Simulation summary

| Formula | Space group | Case | Functional | Result |
|---|---|---|---|---|
| Sb2SSeTe | No. 160 | 2D sheet, 3L | r2SCAN+D3(BJ) | mean distance to the nearest neighbour 2.821 Å; height between the outermost atoms 26.47 Å; mean spacing of the layers 9.730 Å |
| GeO2 | No. 12 | (001) surface plane, 19.2 Å thin film | DFT-PBE | mean distance to the nearest neighbour 1.819 Å; distance between the film's outermost nuclei 17.79 Å; shortest distance between two atoms 1.724 Å |
| Mo | - | (001)-oriented film, ~11 Å thick, outermost Mo replaced by W | DFT-PBEsol | mean distance to the nearest neighbour 2.654 Å; height between the outermost atoms 9.101 Å; distance from a replaced site to the nearest atom of the rest of the film 2.614 Å |
| 2H-TaS2 | - | 2D sheet, 2L | PBE+D3(BJ) | mean distance to the nearest neighbour 2.469 Å; height between the outermost atoms 9.167 Å; mean spacing of the layers 6.029 Å |
| ordered In0.5Ga0.5Se | No. 160 | 2D sheet, 2L | PBE+D3(BJ) | mean distance to the nearest neighbour 2.571 Å; height between the outermost atoms 13.27 Å; mean spacing of the layers 8.150 Å |
| YScInN3 | - | (010)-oriented film, ~7 Å thick, indexed on the ordered crystal's axes, outermost Y replaced by Bi | DFT-PBE | mean distance to the nearest neighbour 2.283 Å; height between the outermost atoms 5.140 Å; distance from a replaced site to the nearest atom of the rest of the film 2.461 Å |
| TiTa2Si6 | No. 21 | (001) surface plane, 13.2 Å thin film | DFT-PBE | mean distance to the nearest neighbour 2.578 Å; distance between the film's outermost nuclei 11.09 Å; shortest distance between two atoms 2.552 Å |
| Zr2Si | No. 140 | (101) surface plane, 10.3 Å thin film | DFT-PBEsol | mean distance to the nearest neighbour 2.712 Å; distance between the film's outermost nuclei 8.683 Å; shortest distance between two atoms 2.597 Å |
| Ba2N | No. 166 | (11-20) surface plane, 9.8 Å thin film | DFT-PBEsol | mean distance to the nearest neighbour 2.521 Å; distance between the film's outermost nuclei 8.226 Å; shortest distance between two atoms 2.455 Å |
| ZnGePAs | No. 160 | (11-20) surface plane, 7.8 Å thin film | DFT-PBEsol | mean distance to the nearest neighbour 2.316 Å; distance between the film's outermost nuclei 6.558 Å; shortest distance between two atoms 2.225 Å |
| cubic AlAs | - | (110) surface plane, 10.1 Å thin film | DFT-PBE | mean distance to the nearest neighbour 2.465 Å; distance between the film's outermost nuclei 8.554 Å; shortest distance between two atoms 2.444 Å |
| ordered Ge0.5Si0.5O2 | No. 65 | (100) surface plane, 9.2 Å thin film | DFT-PBE | mean distance to the nearest neighbour 1.784 Å; distance between the film's outermost nuclei 8.646 Å; shortest distance between two atoms 1.707 Å |
| Ta2PdS6 | No. 12 | 2D sheet, 2L | PBE+D3(BJ) | mean distance to the nearest neighbour 2.403 Å; height between the outermost atoms 9.394 Å; mean spacing of the layers 5.740 Å |
| RhO2 | No. 136 | (100) surface plane, 4.5 Å thin film | DFT-PBEsol | mean distance to the nearest neighbour 1.919 Å; distance between the film's outermost nuclei 3.928 Å; shortest distance between two atoms 1.916 Å |
| YAlO3 | R-3c | (11-20) surface, 10.6 Å film | DFT-PBE | mean distance to the nearest neighbour 1.950 Å; distance between the film's outermost nuclei 9.867 Å; shortest distance between two atoms 1.830 Å |
| BiSbTe3 | No. 160 | 2D sheet, 2L | r2SCAN+D3(BJ) | mean distance to the nearest neighbour 3.056 Å; height between the outermost atoms 17.89 Å; mean spacing of the layers 10.44 Å |
| alpha-cristobalite SiO2 | - | (001) surface plane, 8.8 Å thin film | DFT-PBEsol | mean distance to the nearest neighbour 1.591 Å; distance between the film's outermost nuclei 7.856 Å; shortest distance between two atoms 1.520 Å |
| ordered InSe0.5S0.5 | No. 156 | 2D sheet, 2L | PBE+D3(BJ) | mean distance to the nearest neighbour 2.599 Å; height between the outermost atoms 13.39 Å; mean spacing of the layers 8.020 Å |
| AgCuZn3 | No. 156 | (11-20) surface plane, 6.4 Å thin film | DFT-PBE | mean distance to the nearest neighbour 2.543 Å; distance between the film's outermost nuclei 4.489 Å; shortest distance between two atoms 2.440 Å |
| CdZnTe2 | P3m1 | (11-20) surface, 4.4 Å film | DFT-r2SCAN | mean distance to the nearest neighbour 2.622 Å; distance between the film's outermost nuclei 2.915 Å; shortest distance between two atoms 2.571 Å |
| Pb2SnSeTe2 | No. 44 | (100) surface plane, 6.7 Å thin film | DFT-r2SCAN | mean distance to the nearest neighbour 3.008 Å; distance between the film's outermost nuclei 4.580 Å; shortest distance between two atoms 2.786 Å |
| rhombohedral NiSe | - | (11-20) surface plane, 4.9 Å thin film | DFT-PBEsol | mean distance to the nearest neighbour 2.325 Å; distance between the film's outermost nuclei 3.488 Å; shortest distance between two atoms 2.318 Å |
| PtNiGeSi | No. 11 | (010) surface plane, 7.1 Å thin film | DFT-PBEsol | mean distance to the nearest neighbour 2.308 Å; distance between the film's outermost nuclei 5.627 Å; shortest distance between two atoms 2.238 Å |
| SrSi2 | - | (11-20)-oriented film, ~10 Å thick, outermost Sr replaced by Ba | DFT-PBEsol | mean distance to the nearest neighbour 2.658 Å; height between the outermost atoms 8.711 Å; distance from a replaced site to the nearest atom of the rest of the film 3.394 Å |
| ordered W0.5Mo0.5 | No. 65 | (010) surface plane, 11.1 Å thin film | DFT-PBEsol | mean distance to the nearest neighbour 2.662 Å; distance between the film's outermost nuclei 8.731 Å; shortest distance between two atoms 2.643 Å |
| TiTaAlC | P63mc | (11-20) surface, 4.6 Å film | DFT-PBE | mean distance to the nearest neighbour 2.232 Å; distance between the film's outermost nuclei 3.048 Å; shortest distance between two atoms 2.008 Å |
| GeSi4C | No. 44 | (010) surface plane, 7.3 Å thin film | DFT (LDA) | mean distance to the nearest neighbour 2.126 Å; distance between the film's outermost nuclei 6.230 Å; shortest distance between two atoms 1.902 Å |
| WTiO4 | No. 51 | (100) surface plane, 5.9 Å thin film | DFT-PBEsol | mean distance to the nearest neighbour 1.860 Å; distance between the film's outermost nuclei 5.170 Å; shortest distance between two atoms 1.753 Å |
| Al4PAsSb2 | No. 8 | (010) surface plane, 4.1 Å thin film | DFT-r2SCAN | mean distance to the nearest neighbour 2.407 Å; distance between the film's outermost nuclei 2.932 Å; shortest distance between two atoms 2.286 Å |
| TaC | - | (001) film, about 11 Å thick, with V for the outermost Ta | DFT-PBEsol | mean distance to the nearest neighbour 2.095 Å; height between the outermost atoms 8.759 Å; distance from a replaced site to the nearest atom of the rest of the film 1.970 Å |
| W2MoSi6 | No. 12 | (100) surface plane, 11.7 Å thin film | DFT-r2SCAN | mean distance to the nearest neighbour 2.543 Å; distance between the film's outermost nuclei 10.21 Å; shortest distance between two atoms 2.496 Å |
| Ag2SnTe3 | No. 44 | (100) surface plane, 9.1 Å thin film | DFT-PBEsol | mean distance to the nearest neighbour 2.715 Å; distance between the film's outermost nuclei 7.426 Å; shortest distance between two atoms 2.687 Å |